First-principles data

When a (100)-oriented In3PtBa surface (#129) (9.6 Å film) is calculated with r²SCAN, the computed energy band gap is 0.00 eV.

We ran PET-OMAD-S (machine-learned potential) on a neutral Sb vacancy (site 1 of 4) in Ga2AsSb (#1) (48-atom cell, from the pure elements) and found that its E_f is 2.36 eV.